DFT results

formula & case & theory & remark & result \\
\hline
hydrogen interstitial (H_i) in amorphous Ga-Zn oxide with Ga:Zn = 1:1 & 162-atom sample no. 5, Fermi level at the conduction band minimum, against ½H2 & HSE06 & a learned potential made the glass; not checked against measurements & formation energy at the most stable site in charge state +1 -0.31 eV; lowest formation energy over sites at charge -1, considering only hydride configurations at -1 0.17 eV; most-stable-site formation energy (charge -1, OH plus two adjacent trapped electrons) -0.15 eV \\
interstitial hydrogen in amorphous indium gallium zinc oxide (In:Ga:Zn = 4:1:1) & 174-atom sample no. 6, Fermi level at the conduction band minimum, against ½H2 & r²SCAN & a learned potential made the glass; not checked against measurements & formation energy at the most stable site in charge state +1 -1.76 eV; lowest formation energy over sites at charge -1, considering only hydride configurations at -1 1.03 eV \\